Calculated properties

formula, symmetry, method, Fermi-level density of states [per eV per atom]
Hf3TaRu2, P4/mmm, DFT-r2SCAN, 0.65
NdMgGa, P-62m, DFT-r2SCAN, 0.11
Gd2Ir3Al9, "Cmcm, orthorhombic", DFT-r2SCAN, 0.31
Mn2Ni5As3, "Cmc21, orthorhombic", DFT-r2SCAN, 0.52
Ag6ThBr12, "R-3, rhombohedral", r²SCAN+rVV10, 0.29
Ba2Rh3InSn4, "P-4m2, tetragonal", DFT-r2SCAN, 0.68
Ti2WIn, P4/mmm, DFT-r2SCAN, 0.60
Zn5In, P4/mmm, DFT-r2SCAN, 0.28